First-principles data

HSE06 + spin-orbit coupling predicts that n-type conduction in BiAlS3 in P2_1/c has a Seebeck coefficient at 300 K (doping 1e+18 per cm³) of -652 μV/K, a Seebeck coefficient at 300 K (doping 1e+19 per cm³) of -454 μV/K, a Seebeck coefficient at 300 K (doping 1e+20 per cm³) of -258 μV/K and a Seebeck coefficient at 300 K (doping 1e+21 per cm³) of -83 μV/K.